Calculated properties

Calculations on cubic BaTiF₆ (Fm-3m, No. 225) with HSE06+BSE yield a binding energy E_b of the lowest-energy direct exciton of 3.965 eV, an excitation energy of the lowest-lying bright excitonic state of 4.382 eV and a refractive index at λ = 589 nm from the Bethe–Salpeter equation of 1.516.

Calculations on Ba2CaNbO6 (C2/m) (-3% uniaxial strain along [100]) with HSE06 yield a calculated energy gap of 0.00 eV.

Calculations on rhombohedral InGa₅Sb₆ (R3, No. 146) (+1% (0001) biaxial strain) with PBEsol yield an average volume per atom of 29.9 Å3/atom.

Calculations on tetragonal CdZn₂S₂Se (I-4m2, No. 119) (pressurized to 3 GPa) with PBEsol yield a calculated energy gap of 1.37 eV.

With MGGAC, we obtain for monoclinic MgZn₂SSe₂ (Cm, No. 8) a calculated energy gap of 3.20 eV.

Calculations on AlP (P42/mnm) (+3% biaxial strain in the (100) plane, other dimensions held) with LDA yield a calculated direct band gap of 1.482 eV. As measured, unstrained AlP (phase not stated) has a smallest direct gap of 3.62 eV (77 K).

With HISS+SOC, we obtain for A15 Nb3Ge (Pm-3n) (+3% uniaxial strain along [001], other dimensions held) a calculated energy gap of 0.00 eV. Measurements on unstrained Nb3Ge (A15, Pm-3n) find a band gap of 0 eV (a metal, no gap).

Calculations on rhombohedral CsKScInCl₆ (R3, No. 146) with MACE-MPA-0 (machine-learned potential) yield a transverse acoustic velocity v_T in polycrystalline form of 1.517 km/s and a θ_D from the mean sound velocity of 157.0 K.

With PBEsol, we obtain for orthorhombic Al₃As₂Sb (Pmn2₁, No. 31) a K_0 of 65 GPa.

Calculations on TiN (P63/mmc) (started as wurtzite) with LDA yield an electronic density of states near the Fermi level (within about 0.2 eV) of 0.490 states/eV per atom and an avg. Fermi velocity v_F of 4.831 10⁵ m/s.

With PET-OMat-S+D3(BJ) (machine-learned potential), we obtain for hexagonal Ba₃B₂Ti₃O₁₂ (P-62m, No. 189) (-0.8% (0001) biaxial strain) an energy relative to the unstrained structure of 1.424 meV atom⁻¹ and a mean in-plane normal stress in the tension-positive convention of -2.211 GPa.

Calculations on Ba2SrAg (P4/mmm) with PBEsol yield a softest optical mode frequency at q = 0 (negative if unstable) of 47.26 cm-1, a phonon-limited in-plane resistivity ρ_ab at 300 K of 38.45 μΩ-cm, a phonon contribution to the c-axis resistivity at 300 K of 66.59 μΩ-cm, a λ_e-ph of 0.253 and an electron MFP at 300 K of 5.989 nm.